Simulation summary

When Ru(10-11) with adsorbed CCHC(C)CH(C)O is calculated with rev-vdW-DF2, the shortest bond from adsorbate C to surface Ru is 2.00 Å, the shortest bond from adsorbate O to surface Ru is 2.12 Å, the longest C-C bond length within the adsorbate is 1.56 Å, the longest C-H bond length within the adsorbate is 1.11 Å and the C-O bond length within the adsorbate is 1.49 Å.